Calculated properties

formula & space group & case & functional & remark & specific surface energy [J m-2] & experimental value \\
\hline
C54 TiSi$_2$ (100) surface & - & 6.0 Å thick film & PBE & - & 2.11 & - \\
RuNi (110) surface & No. 123 & 10.9 Å thick film & LDA (VWN) & doubtful: it includes the strain energy of another functional's geometry & 3.17 & - \\
alpha-Al$_2$O$_3$ (0001) surface & No. 167 & 6.6 Å thick film & PBE & - & 1.46 & Al2O3 (R-3c): mean surface energy = 1 J/m² (from equilibrium with liquid nickel, sessile drop) \\
Ta$_2$C (001) surface & No. 60 & 8.1 Å thick film & WC & doubtful: it includes the strain energy of another functional's geometry & 4.07 & - \\
rhombohedral Bi (10$\bar{1}$1) surface & No. 166 & 11.3 Å thick film & optB86b-vdW & doubtful: it includes the strain energy of another functional's geometry & 0.47 & Bi (phase not stated): mean surface energy = 0.55 J/m² (523 K, approximate value) \\
Si$_2$CGe (11$\bar{2}$0) surface & No. 160 & 7.1 Å thick film & PET-OMat-S (machine-learned potential) & - & 1.09 & - \\
PbSb2O6-type SrSb2O6 & P-31m & (10-11) surface, 14.0 Å film & PBEsol & - & 0.89 & - \\
Zr2Fe & I4/mcm & (101) surface, 10.4 Å film & LDA & doubtful: it includes the strain energy of another functional's geometry & 2.13 & - \\
AlBNP & P3m1 & (11-20) surface, 9.5 Å film & PBEsol & doubtful: it includes the strain energy of another functional's geometry & 1.42 & - \\
CoCu3 & C2/c & (001) surface, 5.3 Å film & MACE-MPA-0 (machine-learned potential) & - & 1.60 & - \\
HfN (10$\bar{1}$0) surface & No. 194 & 8.1 Å thick film & SevenNet-0 (machine-learned potential) & - & 1.95 & - \\
thortveitite-type In$_2$Ge$_2$O$_7$ (110) surface & - & 15.9 Å thick film & PET-OMAD-S (machine-learned potential) & - & 0.97 & - \\
In2GaAlN4 & Cm & (010) surface, 6.7 Å film & PBE & - & 1.39 & - \\
ZnHgCd$_3$Te$_5$ (010) surface & No. 8 & 4.5 Å thick film & PBE+D3(BJ) & doubtful: it includes the strain energy of another functional's geometry & 0.32 & - \\
Hg$_2$PBr (11$\bar{2}$0) surface & No. 160 & 8.6 Å thick film & PBEsol & - & 0.10 & - \\
FeCoNi & I4mm & (100) surface, 6.2 Å film & PBE & - & 2.31 & - \\